Simulation summary

Compound	Symmetry	System	Functional	Remark	Result
As8Te3	R-3m	external pressure of 2 GPa	LDA	doubtful: the k-mesh, or the interpolation on it, may be too coarse	density of states within about 0.4 eV of the Fermi level 0.205 states/eV per atom
ScAg2O4	I4_1/a	-	v2-sregTM	doubtful: the average over energy may be far from the value at the Fermi level itself, and can even change the other way	density of states within about 0.4 eV of the Fermi level 0.511 states/eV per atom
HfTi2Cu4Si4	Imm2	-0.5% biaxial strain in the (010) plane	r2SCAN	-	density of states within about 0.4 eV of the Fermi level 0.487 states/eV per atom; energy relative to the unstrained cell 0.757 meV/atom; mean in-plane stress, positive in tension -1.431 GPa
Sn5Si10C	P3m1	-	r2SCAN	-	density of states within about 0.4 eV of the Fermi level 0.140 states/eV per atom
RuFe2AlC	P4/mmm	++− spin pattern	PBEsol	-	density of states within about 0.4 eV of the Fermi level 0.897 states/eV per atom; spin polarisation near the Fermi level -12.30 %; largest spin moment on one atom 1.260 μB; energy relative to the parallel start 0.123 meV per Fe atom
C14H8AuP6O2	P-1	external pressure of 3 GPa	rev-vdW-DF2	-	density of states within about 0.4 eV of the Fermi level 0.089 states/eV per atom
VMo3B4	Cmc2_1	Cmc21 atomic arrangement with 40% mixed pairs	optB88-vdW	-	density of states within about 0.4 eV of the Fermi level 0.534 states/eV per atom
InSb4Te7	P-3m1	-	OFR2	-	density of states within about 0.4 eV of the Fermi level 0.248 states/eV per atom
Y2Ag2MgGa2	P1	ordered variant in P1	HSE06	-	density of states within about 0.4 eV of the Fermi level 0.471 states/eV per atom
Hf4Ag3Au5	I4mm	keeping the Ti4Ag3Au5 lattice	r2SCAN	-	density of states within about 0.4 eV of the Fermi level 0.337 states/eV per atom
In8As3Sb5	C222	keeping the In8P3Sb5 lattice	r2SCAN	-	density of states within about 0.4 eV of the Fermi level 0.380 states/eV per atom
HgInGa4Se8	P-42m	-0.5% biaxial strain in the (001) plane	PBEsol	-	density of states within about 0.4 eV of the Fermi level 0.288 states/eV per atom
MgIr2O6	Cmmm	-	r2SCAN	-	density of states within about 0.4 eV of the Fermi level 0.476 states/eV per atom
Ir2CoPdSi2	P3m1	-	PBEsol	-	density of states within about 0.4 eV of the Fermi level 0.648 states/eV per atom; spin polarisation near the Fermi level -25.05 %; largest spin moment on one atom 1.081 μB
Hf4CAs	I41md	-	LDA	-	density of states within about 0.4 eV of the Fermi level 0.462 states/eV per atom
BaAlAsPO8	P3m1	shear strain of +5.4% between the [1-100] and [0001] directions	AM05	-	density of states within about 0.4 eV of the Fermi level 0.515 states/eV per atom